Calculations on Ga4BP5 [R3m] with DFT-LDA yield a calculated electronic band gap of 0.7 eV.
With WC, we obtain for ZnInAsTe [R3m] (same cell size and shape as ZnInAsSe) a calculated electronic band gap of 0.6 eV.
With r2SCAN+rVV10, we obtain for MgTiRuIr [F-43m] (ε_biax = +2% in the (111) plane) a calculated electronic band gap of 0.0 eV.
With HSE, we obtain for CuAgGa2Br8 [C2] a calculated electronic band gap of 3.5 eV.
With OFR2, we obtain for MgNiO2 [I41/amd] (+2% biaxial strain in the (001) plane) (remark: not the ground state) a calculated electronic band gap of 0.4 eV.
Calculations on Fr4Br3I [Cmmm] with LC-ωPBE yield a calculated electronic band gap of 9.5 eV.
Calculations on SrBi2Al2O7 [R32] with AM05 yield a calculated electronic band gap of 3.4 eV.
Calculations on MgScTiCSn [Pmmm] (+2.25% uniaxial strain along [010], other dimensions held) with HSE yield a calculated electronic band gap of 0.0 eV.